First-principles data

orthorhombic ScGe (Cmcm, #63), As-for-Ge substitution, 25% As; PBEsol; density of states within about 0.4 eV of the Fermi energy: 0.442 states/eV per atom
rhombohedral Ti₂MgC (R3̄m, #166); optB88-vdW; density of states within about 0.4 eV of the Fermi energy: 0.597 states/eV per atom
tetragonal Sn₂Co (I4/mcm, #140), Pb-for-Sn substitution, 1 in 16; r²SCAN; density of states within about 0.4 eV of the Fermi energy: 0.504 states/eV per atom
tetragonal Pd₂Ti (I4/mmm, #139), In-for-Ti substitution, 1 in 9; PBEsol; density of states within about 0.4 eV of the Fermi energy: 0.631 states/eV per atom
tetragonal ZnPd₆Co (P4/mmm, #123); r2SCAN+rVV10; density of states within about 0.4 eV of the Fermi energy: 0.869 states/eV per atom; spin polarisation of the electronic states near the Fermi level: -22.88 %; maximum atom-resolved spin moment: 2.300 Bohr magnetons
cubic RhWNb₆ (Pm3̄, #200), neutral Rh-on-Nb antisite defect, 32-atom cell; HSE06; density of states within about 0.4 eV of the Fermi energy: 0.719 states/eV per atom
Zr5Si3N (P-31m), neutral Zr vacancy (17-fold site), 54-atom cell; HSE06; density of states within about 0.4 eV of the Fermi energy: 0.337 states/eV per atom
hexagonal Co₄MoNb (P6̄m2, #187); r²SCAN (remark: doubtful: the cells may be in different spin or electronic states, so their differences needn't come from the stated change); density of states within about 0.4 eV of the Fermi energy: 1.457 states/eV per atom
tetragonal Ga₂AuSe₄ (P4̄2m, #111), Fe-for-Ga substitution, 1 in 8; PBEsol; density of states within about 0.4 eV of the Fermi energy: 0.388 states/eV per atom
orthorhombic MoNbS₂Se₂ (Imm2, #44), As-for-S substitution (next to 3 Nb), 1 in 8; r2SCAN+D3(BJ); density of states within about 0.4 eV of the Fermi energy: 0.370 states/eV per atom
TaNb2Si4Ge2 (P1); WC; density of states within about 0.4 eV of the Fermi energy: 0.322 states/eV per atom
beta-Ti3Au (Pm-3n), Rh substituting for Au, 1 in 8; HSE06; density of states within about 0.4 eV of the Fermi energy: 0.701 states/eV per atom
orthorhombic Mn₄WV₃ (Pmmm, #47), Re-for-Mn substitution (next to 6 Mn, 6 V and 2 W), 1 in 16; HSE06; density of states within about 0.4 eV of the Fermi energy: 0.364 states/eV per atom
rhombohedral V₂NbHfC₄ (R3m, #160), B-for-C substitution (site 8 of 8), 4.17% B; rev-vdW-DF2; density of states within about 0.4 eV of the Fermi energy: 0.417 states/eV per atom
TiNbNi (Ima2), neutral Nb vacancy, 24-atom cell; SG4; density of states within about 0.4 eV of the Fermi energy: 1.138 states/eV per atom
tetragonal AgAu₅Sb (P4/mmm, #123); r²SCAN; density of states within about 0.4 eV of the Fermi energy: 0.384 states/eV per atom
rhombohedral NbHf₄CN₄ (R3m, #160), neutral Hf-site vacancy (site 4 of 4), 30-atom cell; PBEsol (remark: doubtful: it relaxed to a cell whose proportions differ from the given one's by over 8%); density of states within about 0.4 eV of the Fermi energy: 0.268 states/eV per atom
monoclinic TaHfSeS₃ (Pm, #6); r²SCAN; density of states within about 0.4 eV of the Fermi energy: 0.358 states/eV per atom
trigonal Sn₃In₃Au₄ (P3m1, #156), Ag-for-Au substitution (site 1 of 4), 1 in 12; HSEsol; density of states within about 0.4 eV of the Fermi energy: 0.312 states/eV per atom
orthorhombic ordered LaPd₂Sn₁.₅Ge₀.₅ (C222, #21); r2SCAN+D3(BJ); density of states within about 0.4 eV of the Fermi energy: 0.533 states/eV per atom
anti-CdI2-type Ta₂C, Re-for-Ta substitution, 1 in 18; r²SCAN; density of states within about 0.4 eV of the Fermi energy: 0.296 states/eV per atom
tetragonal Rh₄YLa₂Sb₃ (P4̄m2, #115), neutral Rh interstitial, 30-atom cell; HSE03; density of states within about 0.4 eV of the Fermi energy: 0.559 states/eV per atom
monoclinic ZnAg₂F₅ (Cc, #9), Hg-for-Zn substitution, 1 in 4; r²SCAN (remark: doubtful: the average over energy may be far from the value at the Fermi level itself, and can even change the other way); density of states within about 0.4 eV of the Fermi energy: 0.455 states/eV per atom
tetragonal Ta₄C₅ (I4/m, #87); r²SCAN; density of states within about 0.4 eV of the Fermi energy: 0.324 states/eV per atom